Computed values

crystal; symmetry; functional; remark; ΔE_mix vs. Fm-3m InTe and Fm-3m InP [meV/atom]
In4P3Te; Pm-3m; DFT-HSE06; doubtful: it includes the strain energy of another functional's geometry; 81.34
In2PTe; P4/mmm; PET-OMAD-S (machine-learned potential); doubtful: the cell and its end members may not have kept one structure; 104.7